DFT results

Co8N (111) surface [Fm-3m], 4.1 Å film by HSE06 (remark: doubtful: the run may have ended in a false, metastable or unconverged electronic or spin state) → work function Φ 4.7 eV
TaW4 (100) surface [I4/m], 7.1 Å film by HSE06 → work function Φ 4.4 eV
LaIr2GaGe (100) surface [P4/nmm], 10.5 Å film by HISS → work function Φ 3.8 eV
Ti3Ge (010) surface [Cmcm], 9.1 Å film by HSE12s → work function Φ 4.5 eV
GeSiC (110) surface [I4_1md], 5.9 Å film by PBEsol → work function Φ 5.1 eV
LaAu2 (110) surface [Imma], 7.8 Å film by r2SCAN → work function Φ 3.4 eV
VPd2NiGe2 (100) surface [P2_1/m], 6.2 Å film by HSE06 → work function Φ 4.6 eV
TiTaW4 [Cmmm], (100) surface, 6.7 Å film by r2SCAN → work function Φ 4.8 eV
Rh3Cu4 (110) surface [I4/mmm], 9.4 Å film by LDA → work function Φ 5.2 eV
Ag8Ge [I4/mmm], (100) surface, 12.9 Å film by r2SCAN → work function Φ 4.1 eV
LaAuAs (11-20) surface [P3m1], 6.6 Å film by r2SCAN → work function Φ 3.5 eV
RhInBi [F-43m], (110) surface, 11.4 Å film by PBEsol → work function Φ 4.3 eV
La3Fe2N3P2 (100) surface [I4/mmm], 3.8 Å film by PBEsol → work function Φ 2.5 eV
Sc4Au2AgGa [R-3m], (11-20) surface, 9.5 Å film by PBEsol → work function Φ 3.7 eV
Ta10Nb (001) surface [C2/m], 21.3 Å film by rev-vdW-DF2 → work function Φ 4.0 eV
Mg2LaAs2 [P-3m1], (11-20) surface, 10.9 Å film by HSE06 → work function Φ 2.8 eV
titanium diselenide, (001)-oriented film, about 8 Å thick, with Te for the outermost Se by PBEsol → work function Φ 5.0 eV
NiCuAl2 (110) surface [Fm-3m], 10.3 Å film by LDA → work function Φ 4.8 eV
Hf2RuRh (110) surface [P4/mmm], 4.5 Å film by HSE06 → work function Φ 4.0 eV
RhPdZnAl (110) surface [P4mm], 8.5 Å film by r2SCAN → work function Φ 4.8 eV
Sn3S4Se2, Vac_Se^{0} in a sheet, 36-atom cell by HSE06 (remark: doubtful) → work function Φ 4.9 eV
ZrTaW2C4 (001) surface [P2_1/m], 9.0 Å film by PBEsol → work function Φ 3.5 eV
Ru3CoAl4 [I4/mmm], (100) surface, 8.3 Å film by vdW-DF-cx → work function Φ 4.7 eV
VPd (001) surface [P4/nmm], 5.9 Å film by r2SCAN → work function Φ 4.8 eV